Compound, Symmetry, Case, Functional, Valence band maximum below the vacuum level [eV]
HfNF, Pmmn, (001) surface, DFT-r2SCAN, 5.55
BaLu2NiO5, P4/mbm, "(101) surface, nonmagnetic calculation", DFT-r2SCAN, 3.89
Rb2ThB6O12, R-3, (0001) surface, r²SCAN+rVV10, 6.21
GaAlTeSe, Fmmm, (010) surface, r²SCAN+D4, 4.75
BiCdO2Cl, R-3m, (0001) surface, r²SCAN+rVV10, 8.41
AlTaO4 (aluminium tantalate), I41md, (100) surface, r²SCAN+rVV10, 8.01
scotlandite (lead(II) sulfite), -, (110) surface, r²SCAN+rVV10, 6.12
BaNH, Cmcm, (001) surface, r²SCAN+rVV10, 2.03
La3CuSnS7, P63, (10-10) surface, DFT-r2SCAN, 5.70
Cs2Ni3Se4, Fmmm, "(001) surface, no spin", DFT-PBE, 2.61
MgTa2O6, P42/mnm, (110) surface, DFT-r2SCAN, 7.95
MgMo6S8, P-1, (100) surface, DFT-r2SCAN, 5.39